DFT results

diamond cubic Si (space group Fd-3m), Au on Si's site next to interstitial vanadium (V, which isn't a vacancy), charge +2, spin 1, about C2v symmetry, nucleus: Si with 3 Si at 2.35 to 2.39 Å, 1 V at 2.45 Å and 1 Au at 2.48 Å, 2.45 Å from the atom with the most spin, mean of 2 alike by HSE06 (remark: the isotropic part lacks core polarization) => isotropic ²⁹Si hyperfine parameter A_iso 46.4 MHz, ²⁹Si dipolar hyperfine coupling T (A∥ = a_iso + 2T) 8.88 MHz